Simulation summary

With r2SCAN, we obtain for F-43m ZnSe containing 3.4×10²⁰ cm⁻³ of In_Zn defects (1.56% of Zn sites) (neutral dopants in a periodic supercell, undoped r2SCAN lattice parameters, without SOC) (remark: the same calculation in HSE06 missed its lab check) an absorption-edge blueshift of the pristine host in the rigid-band approximation (RBA) at equivalent electron doping of 0.953 eV, an electron optical mass (pristine host, rigid-band model, same carrier concentration) of 0.300 m0 and an unscreened plasma frequency ħω_p (rigid-band model of the undoped host, same electron density) of 1.26 eV.
Calculations on GaSb (F-43m) with Sn on 3.12% of the Sb sites (5.5×10²⁰ cm⁻³) (periodic array of neutral dopants, at the undoped r2SCAN+rVV10 lattice, no spin-orbit coupling) with LAK on r²SCAN geometries (remark: the same calculation in HSE06 missed its lab check) yield a shift of the absorption onset to higher energy on adding as many holes to the rigid bands of the undoped host of 0.471 eV, a m_opt (pristine host, rigid-band model, equal hole density) of 0.325 m0 and a bare plasma frequency ωp of the pristine host under rigid-band p-type doping to the same carrier density of 1.53 eV.